Task: estimate the r²SCAN+rVV10 result for a free-standing (001) film of 6 cation layers cut from polar orthorhombic (Pca21) Hf0.5Zr0.5O2 (polar axis c, Hf and Zr in alternate planes, with 3 H2O taken up on each face per 26 Å² cell, faces named by its polarization as cut) (remark: not checked against measurements; the film left that phase as it relaxed, and what it became depends on the search).
Answer: mean bond distance from O to its 3 nearest-neighbor cations at the surface the polarization points away from 2.08 angstrom and mean Bader charge on O atoms coordinated to 3 cations on the negatively poled surface -1.30 e

Q: What does r²SCAN+rVV10 give for a free-standing (001) film of 6 cation layers cut from polar orthorhombic (Pca21) ZrO2 (polar axis c, at +1.5% biaxial strain, bare, faces named by its polarization as cut) (remark: not checked against measurements; the film left that phase as it relaxed, and what it became depends on the search)?
A: The ⟨d_M–O⟩ for μ_3-O at the positive polar surface is 2.06 angstrom and the mean Bader charge q_B of μ_3-O at the surface on the positive side of the polarization is -1.29 e.

Task: estimate the r²SCAN+rVV10 result for free-standing GeO2(110) (α-PbO2-type parent phase, Pbcn, No. 60, thickness of 4 cation layers) (hkl in the 4.3 × 5.3 × 4.8 Å cell setting, 2 H2O/33 Å² adsorbed on each face) (remark: not checked against measurements).
Answer: average bond length d_avg of surface O coordinated to 3 metal atoms 1.90 angstrom, average net atomic charge (Bader) of surface oxygen with 3 cation neighbors -1.30 e, ⟨M–OH⟩ bond length for surface OH on 1 metal center 1.82 angstrom, average net charge from Bader analysis of surface OH coordinated to 1 metal center -0.61 e, average M–OH bond length for surface OH coordinated to 2 cations 1.92 angstrom and mean Bader charge q_B of surface OH species shared by 2 metal centres -0.63 e

Task: estimate the r²SCAN+rVV10 result for a free-standing (0001) film of 6 cation layers cut from wurtzite (P63mc) ZnO (2×2 cell, with 1 × (NH2⁻ added on the positive face and H⁺ added on the negative face) per 36 Å² cell) (remark: not checked against measurements).
Answer: mean bond distance from O to its 3 nearest-neighbor cations at the surface the polarization points away from 1.87 angstrom, mean Bader charge on O atoms coordinated to 3 cations on the negatively poled surface -1.23 e, ⟨d(M–OH)⟩ for μ_3-OH on the P− face 2.03 angstrom and avg. Bader partial charge of OH (bound to 3 cations, negative polar surface) -0.64 e